Simulation summary

[r2SCAN+rVV10] CuLaSrSe3 in No. 63: cell volume per atom = 26.1 Å^3/atom